compound	space group	case	functional	remark	result
subsurface O interstitial at the Si-terminated (112) surface of tetragonal MoSi$_2$	-	the most weakly bound atom of an adsorbed layer of 9.7 O atoms/nm² (8 per cell), with the others left on the surface, most stable site up to 2.15 Å deep	RPBE on rescaled rev-vdW-DF2 geometries	the same calculation in rev-vdW-DF2 missed its lab check on pure metals; the layer reconstructs the surface, and other reconstructions may be lower; a whole plane shifted sideways, so it may depend on the slab's size; metastable, as a structure with a displaced host atom lies over 1 eV lower; reference state: metastable, as a structure with another adatom moved lies lower	energy relative to adsorbed O 1.17 eV
lone Co adatom on the Mg-alloyed Al(111) surface, with Mg in 25% of top-layer sites	-	-	transition-state theory on r²SCAN+rVV10	not checked against measurements; the adatom is metastable, as it's lower once it enters or rearranges the surface; functionals disagree on its spin; the added element's arrangement is assumed; the prefactor is assumed, and may be tenfold off	exchange frequency per pathway with a surface atom at 25 °C 1.3e+07 s⁻¹; exchange frequency per pathway with a surface atom at 100 °C 1.7e+08 s⁻¹; exchange frequency per pathway with a surface atom at 250 °C 3.2e+09 s⁻¹; exchange frequency per pathway with a surface atom at 400 °C 1.6e+10 s⁻¹
Si$_2$H$_6$* dissociation to 2 SiH$_3$* on Mo$_3$Si(110) (Si-terminated) with a preadsorbed N(CH$_3$)$_2$ coverage of 3.7 nm⁻²	-	1.35 nm² cell	harmonic transition-state theory on RPBE//rev-vdW-DF2	the layer rearranges into a higher form than its reference, and a lower one may exist; the search may have missed a lower arrangement of the layer	log10 of the reverse rate constant in s⁻¹ at 300 °C, per site at unit coverages 13.1; log10 γ (reaction probability per gas-phase collision with the surface, no blocking by the layer, 300 °C) -8.5
NiF$_2$ (110) surface	-	reaction Ni* + 2 F* + 2 C2H6(g) → Ni vacancy + Ni(C2H5)2(g) + 2 HF(g) at a top Ni atom (originally bonded to 5 F), 1.20 nm² cell	r²SCAN+rVV10	this method missed its lab check on which materials etch	overall reaction energy, normalised to the number of atoms removed 7.47 eV
single Mo interstitial in H-free a-SiOC containing 9% C	-	charge 0, mean over cells	r²SCAN	the glass is a bond-switching model; charge or spin leaves the guest in some cells	Bader charge on the molybdenum (Mo) atom at the migration transition state 0.56 e; E$_{strain}$(TS) of the amorphous host, migration 1.15 eV
periclase (magnesia)	-	defect pair of a substitutional N impurity at the O site and H at an interstitial site, charge -1, spin 1/2, about Cs symmetry, nucleus: N with 6 Mg at 2.03 to 2.06 Å, part of the defect, 3.43 Å from the atom with the most spin	DD-PBE0 on HSE06 geometries	this charge is never the stable one	isotropic hyperfine parameter A$_{iso}$ of ¹⁴N -0.34 MHz; ¹⁴N anisotropic hyperfine constant b (A∥ = a + 2b) 0.07 MHz; quadrupolar coupling constant C$_Q$ for nitrogen-14 -0.04 MHz; spin density integrated over the atom's Voronoi cell -0.001 electrons
InN (space group P6_3mc) doped with 8.9×10²⁰ cm⁻³ of S replacing 2.78% of the N atoms	-	periodic array of neutral dopants, at the undoped r2SCAN lattice, no spin-orbit coupling	LAK on r²SCAN geometries	not checked against measurements	ε$_F$ − ε$_c$ for the undoped host with a jellium background at matched electron concentration 1.523 eV
a-Al$_2$O$_3$ functionalized with OH at 7.2 groups/nm²	-	O atom (bonded to C and Hf; O-C 1.43 Å, O-Hf 1.97 Å; one of 2 alike) of intact adsorbed Hf(OtBu)4, coverage 0.45 per nm²	PBEsol ΔSCF on r²SCAN+rVV10 geometries	not checked against measurements; one small patch, and a learned potential made the glass; the surface is metastable, as it has a lower form; partly dissociated, with a bond stretched by over 18%; a bond of the surface opens	core-level O 1s binding-energy shift (relative to O bonded to C and Hf in gaseous Hf(OtBu)4) -0.83 eV
(10-10) face of AlN whose topmost Al atoms each carry one NH$_2$ and whose topmost N atoms each carry one H	-	band of the antisymmetric N-C stretch of CH3 bonded to N (the higher in wavenumber of 2 such; 2 modes per cell) at the reacting site after the step N-H* + Hf(NMe2)4 → N-Hf(NMe2)3* + HNMe2, 0.9 nm² cell	r²SCAN+rVV10	noisy force constants; the product may have lower forms	ω$_{harm}$ (lowest mode of the band) 1164 1/cm; harmonic vibrational frequency of the band's highest mode 1179 1/cm; harmonic frequency (E ⊥ surface) 1164 1/cm; band position (harmonic, electric vector parallel to the surface) 1172 1/cm
hydroxylated m-HfO$_2$(-111) surface with 2.3 nm⁻² terminal and 2.3 nm⁻² bridging OH	-	reaction O-GaMe2* + H2O → O-GaMe(OH)* + CH4 (co-reactant's ligand exchange; following O-H* + GaMe3 → O-GaMe2* + CH4; the grafted Ga is bonded to one O and one OH of the surface), 1.31 nm² cell	r²SCAN+rVV10	this method missed its lab check on barriers; a higher saddle may lie on the way; the barrier may be largely the molecule's release from another site	E$_{act}$ (adsorbed reactants → TS) 1.22 eV; saddle-point energy relative to the reactant asymptote -0.21 eV; E(TS) − E(adsorbed products) 1.84 eV
amorphous InZnO_x (In/Zn = 1/5)	-	Zn atom (neighbours O at 1.94, 1.97 and 2.09 Å; H at 1.66 Å; nearest metal Zn at 2.46 Å; 1.66 Å from the defect) at interstitial H (charge -1; as H on metal; nearest metals Zn at 1.7 Å, Zn at 1.7 Å, Zn at 2.6 Å, In at 2.6 Å and In at 3.3 Å)	r²SCAN	such values missed their lab check; a learned potential made the glass; usually not the lowest form at this charge	QCC C_Q for Zn-67 21.7 MHz; asymmetry parameter of the nuclear quadrupole interaction 0.57
monoclinic ZrO2	P21/c	Ca on Zr's site next to Cl on O's site, charge -2, spin 1/2, on the O site with 3 Zr at a mean 2.09 Å, about C1 symmetry, nucleus: Zr with 6 O at 2.05 to 2.29 Å and 1 Cl at 2.47 Å, with the most spin	r²SCAN on HSE06 geometries	-	spin density integrated over the atom's Voronoi cell 0.356 electrons
O vacancy near the interface between amorphous HfO$_2$ and monolayer WS$_2$, HfO$_2$ on top	-	6.1 Å into the amorphous HfO2 from interface 2, at a site bonded to 3 Hf, Fermi level at the VBM of monolayer WS2, against O2 molecules	HISS	one site in one model; not checked against measurements	E$_{form}$(q = +1) 3.71 eV; E$_{form}$(q = 0) 6.58 eV
silver (111) surface, bare before adsorption, with 4.6 × 10¹⁴ S atoms/cm² adsorbed	-	reaction 1/2 S2(g) → S(surface), 0.86 nm² cell	rev-vdW-DF2//r²SCAN+rVV10	r2SCAN+rVV10 missed its lab check; a rebuilt layer, which a real surface needn't reach	mean ΔE$_{rxn}$ from zero up to this coverage -1.20 eV; ΔE$_r$ averaged over the coverage interval starting at 3.5 nm⁻² and ending at this coverage -1.12 eV
am-InGaZnO$_4$	-	In atom (bonded to 5 O; 3.78 Å from the defect) at an O vacancy with one H 2.6 Å away (charge -1; as H on metal; the missing O was bonded to 1 In, 1 Ga and 1 Zn; the metals nearest to the vacant site are In at 1.5 Å, Ga at 1.6 Å, Ga at 2.6 Å, Ga at 3.5 Å and Ga at 3.6 Å)	r²SCAN	not checked against measurements; a learned potential made the glass; the structure isn't a minimum in HSE06; metals trap two of the electrons, and in HSE06 such forms are almost never as stable as charge +1; without the cell's charged background, about 0.2 eV higher per unit of positive charge; with the core hole its sign may differ	initial-state In 1s core-level shift (CLS) from the mean In binding energy in the defect-free film 0.27 eV; change in the atom's initial-state In 1s binding energy on introducing the defect -0.45 eV
amorphous HfOF$_2$ (a-HfOF$_2$)	-	reaction Hf(acac)* + F* + Hacac(g) → Hf(acac)2* + HF(g) at a top Hf atom (originally bonded to 6 F), 1.39 nm² cell	HSE06-D3(BJ)//r²SCAN+rVV10	not checked against measurements; a state may be metastable; one site of one small amorphous model	reaction energy for uptake of the ligand -0.40 eV
Ga3AlP4	P-43m	Sr on Al's site, an ordered alloy	DD-RSH-CAM	this method missed its lab check on levels	ZPL of the conduction-band-to-defect transition (initial charge state 0) 1.60 eV; Franck–Condon relaxation energy on electron trapping by the 0 charge state 0.17 eV; mean energy of the phonons coupled to electron capture by a center of charge 0 28 meV; configuration-coordinate crossing-point barrier for electron capture by the 0 charge state 2.98 eV; peak emission energy E$_{em}$ for electron capture at charge 0 (if radiative) 1.43 eV; spectral width of the emission at room temperature (e⁻ capture, initial q = 0) 0.23 eV
bare Ru(0001) surface	-	ordered monolayer of the carboxylic acid C7HF5O2 (R-COOH → RCOO* + ½ H2, R = pentafluorophenyl)	rev-vdW-DF2	not checked against measurements; a small difference, which magnifies errors	energy change per molecule added on taking the packing density from 2.65 to 3.17 per nm² (negative if energy is released) -2.3 eV; energy change per molecule added on taking the packing density from 3.17 to 3.97 per nm² (negative if energy is released) -2.1 eV
α-cristobalite SiO2(101) with 4.9 single silanols per nm²	-	one impact of a neutral 25 eV Ar atom, incident along the normal, aimed at a point 0.1 Å from the highest Si atom, on a line that passes 0.87 Å from O at the top and 1.68 Å from H 0.1 Å above the top, slab at 0 K, at the moment of the greatest force on the projectile	r²SCAN	not checked against measurements; one trajectory, not a mean	E$_{pot}$ relative to the resting slab plus the isolated projectile 6.62 eV
amidinate ligand transfer to the Al/Ru-terminated RuAl(110) surface (AlH(Me-amd)* → AlH* + Me-amd*)	-	Me-amd: N,N'-dimethylacetamidinate	r²SCAN+rVV10//rev-vdW-DF2	the same calculation in rev-vdW-DF2 missed its lab check; only an estimate, as no saddle converged; the slab's lower magnetic state isn't used	forward activation barrier from the adsorbed reactant 1.05 eV
wurtzite GaN	P63mc	Tc on Ga's site, charge +1, spin 1/2, about Cs symmetry, nucleus: Ga with 4 N at 1.93 to 1.98 Å, 3.15 Å from the atom with the most spin, mean of 4 alike	PBEsol on HSE06 geometries	-	e²qQ/h for ⁶⁹Ga 14.4 MHz; spin density integrated over the atom's Voronoi cell 0.004 electrons
gaseous Co(EtCp)F⁺	-	cation of: (ethylcyclopentadienyl)fluorocobalt	ωB97M-V//ωB97X-D3(BJ)	a ground state's spin is unsure; spin-contaminated	spin multiplicity of the ground state 3
gaseous GeMe3(NSi2H6)	-	name: (disilylamino)trimethylgermane	binary-encounter-Bethe (BEB) theory on G0W0 levels//ωB97X-D3(BJ)	not checked against measurements	electron-impact ionization rate constant (Maxwellian EEDF, T$_e$ = 2 eV) 5.3e-16 m³/s; electron-impact ionization rate constant (Maxwellian EEDF, T$_e$ = 3 eV) 4.7e-15 m³/s; electron-impact ionization rate constant (Maxwellian EEDF, T$_e$ = 5 eV) 3.3e-14 m³/s; electron-impact ionization rate constant (Maxwellian EEDF, T$_e$ = 10 eV) 1.7e-13 m³/s
rutile TiO2	P42/mnm	Cr on Ti's site, charge 0, spin 1, about C2 symmetry, nucleus: Ti with 6 O at 1.90 to 2.01 Å, 2.93 Å from the atom with the most spin, mean of 2 alike	HSE06	not checked against measurements	nuclear quadrupole coupling constant C$_Q$ of ⁴⁷Ti -20.6 MHz; nuclear quadrupole coupling asymmetry η 0.11
ordered Hf$_{0.5}$Zr$_{0.5}$O$_2$	Pc	substitutional Fe impurity at the Hf site, polar orthorhombic phase, Hf and Zr in alternate (001) planes, charge +1, spin 5/2, about C1 symmetry, nucleus: Hf with 7 O at 2.02 to 2.29 Å, 4.07 Å from the atom with the most spin	HSE06	hardly checked against measurements for such a metal; a lower, rearranged state exists; the isotropic part lacks core polarization	isotropic hyperfine coupling constant of ¹⁷⁷Hf -2.75 MHz; ¹⁷⁷Hf dipolar HFC A$_{dip}$ (A∥ = A$_{iso}$ + 2A_dip) 0.06 MHz
bare tetragonal SrTiO3(001), TiO2-ended	-	ordered monolayer of the phosphonic acid C4H11O3P (R-PO(OH)2 → RPO3H* + H*, R = butyl, H* on a surface anion), 3.3 molecules per nm², 1 per cell	rev-vdW-DF2	-	number of gauche torsions along the tails, N$_g$ 0 per cell; ⟨N$_{bonds}$⟩ (molecule–surface) 2 per molecule; mean molecule–substrate oxygen–titanium bond distance 2.00 Å
amorphous phase of In-Ga-Zn-O with 2:1:3 cation stoichiometry	-	O atom (neighbours Zn at 1.99 Å (which has 4 O), Zn at 2.01 Å (4 O), In at 2.13 Å (6 O), In at 2.24 Å (5 O); 3.48 Å from the defect) at an O vacancy with one H 2.1 Å away (charge 0; as H on metal; the missing O was bonded to 2 In, 1 Ga and 1 Zn; the metals nearest to the vacant site are In at 1.7 Å, In at 1.8 Å, Ga at 2.5 Å, Zn at 2.6 Å and Zn at 3.2 Å)	LAK on r²SCAN geometries	a learned potential made the glass; this form is never the stable one in HSE06	s contribution to the local spin moment in the PAW sphere 0.003 electrons; p component of the local spin magnetization in the PAW sphere 0.049 electrons
Zr-doped Σ19(331)[1-10] symmetric tilt GB of fcc Cu	-	substituting for Cu 2.3 Å from the boundary plane, one solute atom per 1.11 nm²	r²SCAN	this method missed its lab check	solute segregation energy, referenced to a substitutional site in bulk Cu (negative values favour segregation) -0.72 eV
amorphous Ga-Zn oxide (Ga:Zn = 2:1)	-	Ga atom (bonded to 4 O; 3.98 Å from the defect) at interstitial H (charge -1; as a hydroxyl; nearest metals Ga at 2.4 Å, Zn at 2.5 Å, Zn at 2.7 Å, Ga at 3.2 Å and Ga at 3.2 Å)	HSE06 on r²SCAN geometries	such values missed their lab check; a learned potential made the glass; metals trap two of the electrons	C_Q (e²qQ/h) of ⁷¹Ga -8.4 MHz
gaseous Sn(C8H16NS2)2(C6H5)2 (C8H16NS2 has SMILES CCCCCCN(C)C(=S)[S-], C6H5 has SMILES [c-]1ccccc1)	-	from the crystal with space group C2/c, 6 formula units per primitive cell	rev-vdW-DF2	-	permanent dipole moment 2.59 D; mean bond length ⟨d(Sn–S)⟩ 2.563 Å; mean bond length ⟨d(Sn–C)⟩ 2.156 Å
Zn$_2$SnO$_4$ (P$_{4122}$) with substitutional Si_Zn on 3.12% of Zn sites, 7.7×10²⁰ /cm³	-	periodic array of neutral dopants, site beside 4 O, at the undoped r2SCAN lattice, site symmetry 2, no spin-orbit coupling	r²SCAN	not checked against measurements; another form is close in energy, and other methods may prefer it	height of the Fermi level above the conduction band bottom for rigid-band doping of the pure crystal to the same free-electron density 1.380 eV; rigid-band DOS at E$_F$ of the host at the same n-type carrier concentration 2.2e+21 per eV per cm³
B-Nb2O5	C2/c	Pb on Nb's site	DD-RSH-CAM	-	shortest Pb–O separation, defect charge +1 2.08 Å; lead displacement from the lattice site in the +1 charge state 0.13 Å; shortest Pb–O separation, defect charge 0 2.07 Å; lead displacement from the lattice site in the 0 charge state 0.17 Å; shortest Pb–O separation, defect charge -1 2.03 Å; lead displacement from the lattice site in the -1 charge state 0.07 Å